Task: estimate the r2SCAN+rVV10 result for Al,Mo-codoped polar orthorhombic Hf0.5Zr0.5O2 (Pca2₁) with 12.5% Al and 6.25% Mo on the cation sites (unstressed, disorder represented by a single Hf13Zr13Al4Mo2O64 quasirandom cell).
Answer: volume per cation site 33.09 Å³ and mean polar displacement of the anions from their fluorite sites 0.188 Å

Q: What does PBEsol on HSE06 geometries give for the Al_Mg-B_Mg associate in magnesium monoxide in Fm-3m (charge +1, spin 1/2, about Cs symmetry, nucleus: Al with 6 O at 1.91 to 2.07 Å, part of the defect, 3.5 Å from the atom with the most spin)?
A: The net spin on the atom (in its Voronoi cell) is 0.001 electrons.

Task: estimate the rev-vdW-DF2 result for an ordered monolayer of the carboxylic acid C7H6O2 (R-COOH → RCOO* + H*, R = phenyl, H* on a surface anion) on adsorbate-free rutile-type GeO2(110) (surface density 4.2 molecules per nm², 3 in each cell) (remark: this kind of calculation missed its lab check; sensitive to the slab's thickness).
Answer: monolayer thickness (from the uncoated surface's top atom to the molecules', not counting H) 5.4 Å

Task: estimate the LC-ωPBE-D3(BJ)/SMD//B3LYP-D4 result for the Si(OSiH3)2(SiH3)-H cluster (model of silicon's native oxide) with its Si-H bond oxidized by ClO⁻ in water (stepwise oxidative pathway, 1 M etchant, 3 added explicit waters) (remark: this method missed its lab check; no saddle was found, so a constrained structure stands in for it; in ωB97M-V/SMD it lies below a neighboring minimum, so is no barrier from that side).
Answer: Gibbs energy of the first transition state relative to the separated reactants (Si-O forms, 25 °C) 36.0 kJ/mol

Task: estimate the r2SCAN+rVV10 result for a Janus monolayer of SnS-type Sn2SSe with the SnS half above and the SnSe half below (zigzag-direction polar variant, lattice of the polar phase) (remark: not checked against measurements).
Answer: energy relative to the polar form 117.92 meV per 4-atom cell

Q: What does DFT-HSE06 give for Be on B's site next to a vacancy of N in BN in F-43m (charge +1, spin 1/2, about C3v symmetry, nucleus: N with 4 B at 1.49 to 1.61 Å, 1.49 Å from the atom with the most spin, mean of 3 alike)?
A: The isotropic ¹⁴N hyperfine coupling a is 0.05 MHz, the axial ¹⁴N hyperfine coupling b (A∥ = a + 2b) is 1.17 MHz, the quadrupole coupling eQVzz/h of ¹⁴N is -0.48 MHz, the field-gradient asymmetry η is 0.39, the net spin on the atom (in its Voronoi cell) is 0.017 electrons and the net p spin on the atom (in its PAW sphere) is 0.009 electrons.

Q: What does HISS give for an Al vacancy near the pseudomorphic Al0.5Ga0.5N/GaN(0001) interface (4.1 Å into Al0.5Ga0.5N off interface 1, where GaN presents its Ga face (0001) to Al0.5Ga0.5N, 4×N coordination) (remark: one site in one model; the defect moves or rebonds away from this site; a broken-symmetry spin state; the same calculation in HSE06 missed its lab check)?
A: The effective correlation energy U (charge +1) is 0.92 eV.

Q: What does DFT-HSE06 give for the Al_In-Al_In associate in bixbyite diindium trioxide in Ia-3 (charge +1, spin 1/2, on the In site with 6 O at a mean 2.18 Å and the In site with 6 O at a mean 2.19 Å, about C1 symmetry, nucleus: O with 1 Al at 2.13 Å, 3 In at 2.17 to 2.22 Å and 1 O at 2.34 Å, 2.34 Å from the atom with the most spin)?
A: The isotropic ¹⁷O hyperfine coupling a is -44.1 MHz, the axial ¹⁷O hyperfine coupling b (A∥ = a + 2b) is -37.8 MHz, the quadrupole coupling eQVzz/h of ¹⁷O is -3.97 MHz, the field-gradient asymmetry η is 0.21, the net spin on the atom (in its Voronoi cell) is 0.229 electrons and the net s spin on the atom (in its PAW sphere) is 0.007 electrons.